Calculated properties

Li(H2SeO3)(HSeO3) (space group Pc) | r2SCAN | root-mean-square displacement of Li along one axis at 298 K: 0.145 Å | root-mean-square displacement of H along one axis at 298 K: 0.161 Å | root-mean-square displacement of Se along one axis at 298 K: 0.105 Å | root-mean-square displacement of O along one axis at 298 K: 0.130 Å
SnNd₂S₅ (space group Pbam) | r2SCAN | root-mean-square displacement of Nd along one axis at 298 K: 0.090 Å | root-mean-square displacement of Sn along one axis at 298 K: 0.087 Å | root-mean-square displacement of S along one axis at 298 K: 0.092 Å
3R delafossite CuYO₂ | r2SCAN | root-mean-square displacement of Y along one axis at 298 K: 0.083 Å | root-mean-square displacement of Cu along one axis at 298 K: 0.115 Å | root-mean-square displacement of O along one axis at 298 K: 0.086 Å
SnBaS₃ (space group Pnma) | r2SCAN+rVV10 | root-mean-square displacement of Ba along one axis at 298 K: 0.098 Å | root-mean-square displacement of Sn along one axis at 298 K: 0.091 Å | root-mean-square displacement of S along one axis at 298 K: 0.094 Å
triniobium octachloride (space group P3̄m1) | r2SCAN+rVV10 | root-mean-square displacement of Nb along one axis at 298 K: 0.084 Å | root-mean-square displacement of Cl along one axis at 298 K: 0.104 Å
MnCrGeO6 (space group P42nm) | r2SCAN+U | root-mean-square displacement of Mn along one axis at 298 K: 0.049 Å | root-mean-square displacement of Cr along one axis at 298 K: 0.051 Å | root-mean-square displacement of Ge along one axis at 298 K: 0.052 Å | root-mean-square displacement of O along one axis at 298 K: 0.064 Å
CoNa₃O₂ (space group P4₂/mnm) | r2SCAN | root-mean-square displacement of Na along one axis at 298 K: 0.148 Å | root-mean-square displacement of Co along one axis at 298 K: 0.106 Å | root-mean-square displacement of O along one axis at 298 K: 0.115 Å
Cs2CoO3 (space group Cmce) | r2SCAN+U | root-mean-square displacement of Cs along one axis at 298 K: 0.142 Å | root-mean-square displacement of Co along one axis at 298 K: 0.101 Å | root-mean-square displacement of O along one axis at 298 K: 0.133 Å
Cd3(BO3)2 (space group Pnnm) | r2SCAN | root-mean-square displacement of Cd along one axis at 298 K: 0.091 Å | root-mean-square displacement of B along one axis at 298 K: 0.079 Å | root-mean-square displacement of O along one axis at 298 K: 0.090 Å
RuGaSbO₆ (space group P4₂nm) | r2SCAN | root-mean-square displacement of Ga along one axis at 298 K: 0.058 Å | root-mean-square displacement of Ru along one axis at 298 K: 0.047 Å | root-mean-square displacement of Sb along one axis at 298 K: 0.049 Å | root-mean-square displacement of O along one axis at 298 K: 0.068 Å
rock-salt BaO (space group Fm-3m) | r2SCAN | root-mean-square displacement of Ba along one axis at 298 K: 0.098 Å | root-mean-square displacement of O along one axis at 298 K: 0.119 Å
CrLi₂Cl₄ (space group C2/c) | r2SCAN+U | root-mean-square displacement of Li along one axis at 298 K: 0.170 Å | root-mean-square displacement of Cr along one axis at 298 K: 0.127 Å | root-mean-square displacement of Cl along one axis at 298 K: 0.134 Å
rhombohedral samarium oxyfluoride | r2SCAN | root-mean-square displacement of Sm along one axis at 298 K: 0.063 Å | root-mean-square displacement of O along one axis at 298 K: 0.074 Å | root-mean-square displacement of F along one axis at 298 K: 0.088 Å
Mn₃NiCu₂O₈ (space group R3̄m) | r2SCAN+U | root-mean-square displacement of Cu along one axis at 298 K: 0.086 Å | root-mean-square displacement of Ni along one axis at 298 K: 0.068 Å | root-mean-square displacement of Mn along one axis at 298 K: 0.062 Å | root-mean-square displacement of O along one axis at 298 K: 0.076 Å
TiY₄Si₂O₉F₆ (space group Cmcm) | r2SCAN | root-mean-square displacement of Y along one axis at 298 K: 0.067 Å | root-mean-square displacement of Ti along one axis at 298 K: 0.064 Å | root-mean-square displacement of Si along one axis at 298 K: 0.062 Å | root-mean-square displacement of O along one axis at 298 K: 0.078 Å | root-mean-square displacement of F along one axis at 298 K: 0.106 Å
RuMgO₄ (space group P2/c) | r2SCAN | root-mean-square displacement of Mg along one axis at 298 K: 0.076 Å | root-mean-square displacement of Ru along one axis at 298 K: 0.058 Å | root-mean-square displacement of O along one axis at 298 K: 0.078 Å
CaGeS₃O₁₂ (space group R3c) | r2SCAN | root-mean-square displacement of Ca along one axis at 298 K: 0.094 Å | root-mean-square displacement of Ge along one axis at 298 K: 0.070 Å | root-mean-square displacement of S along one axis at 298 K: 0.077 Å | root-mean-square displacement of O along one axis at 298 K: 0.113 Å
CuSeO4 (space group Pnma) | r2SCAN | root-mean-square displacement of Cu along one axis at 298 K: 0.096 Å | root-mean-square displacement of Se along one axis at 298 K: 0.079 Å | root-mean-square displacement of O along one axis at 298 K: 0.106 Å
Zn₂Ba₂SbAsF₂ (space group P4mm) | r2SCAN | root-mean-square displacement of Ba along one axis at 298 K: 0.105 Å | root-mean-square displacement of Zn along one axis at 298 K: 0.122 Å | root-mean-square displacement of Sb along one axis at 298 K: 0.105 Å | root-mean-square displacement of As along one axis at 298 K: 0.108 Å | root-mean-square displacement of F along one axis at 298 K: 0.117 Å
Cr₄CoAgSe₈ (space group F4̄3m) | r2SCAN | root-mean-square displacement of Ag along one axis at 298 K: 0.111 Å | root-mean-square displacement of Co along one axis at 298 K: 0.092 Å | root-mean-square displacement of Cr along one axis at 298 K: 0.091 Å | root-mean-square displacement of Se along one axis at 298 K: 0.092 Å
NdTlS₂ (space group R3̄m) | r2SCAN+rVV10 | root-mean-square displacement of Tl along one axis at 298 K: 0.150 Å | root-mean-square displacement of Nd along one axis at 298 K: 0.093 Å | root-mean-square displacement of S along one axis at 298 K: 0.100 Å
Zr₆Ba₂BCl₁₇ (space group I4/m) | r2SCAN+rVV10 | root-mean-square displacement of Ba along one axis at 298 K: 0.152 Å | root-mean-square displacement of Zr along one axis at 298 K: 0.095 Å | root-mean-square displacement of B along one axis at 298 K: 0.092 Å | root-mean-square displacement of Cl along one axis at 298 K: 0.134 Å
AlCu₂Se₂S (space group Cc) | r2SCAN | root-mean-square displacement of Cu along one axis at 298 K: 0.118 Å | root-mean-square displacement of Al along one axis at 298 K: 0.099 Å | root-mean-square displacement of Se along one axis at 298 K: 0.099 Å | root-mean-square displacement of S along one axis at 298 K: 0.095 Å
GdRbSe₂ (space group R3̄m) | r2SCAN+rVV10 | root-mean-square displacement of Rb along one axis at 298 K: 0.127 Å | root-mean-square displacement of Gd along one axis at 298 K: 0.090 Å | root-mean-square displacement of Se along one axis at 298 K: 0.095 Å